DFT results

SiO₂/4H-SiC(11-20) interface, C vacancy (charge 0; 2.2 Å into the 4H-SiC from the interface; nearest its centre are O at 0.4 Å, Si at 1.9 Å and Si at 1.9 Å) in a stack / PBEsol on HSE06 geometries (remark: atoms' shifts narrowly missed their lab check; one small model of the interface; atoms move off their sites) / initial-state C 1s BE with the defect minus that without it, for one atom 3.2 Å from the defect center: 0.09 eV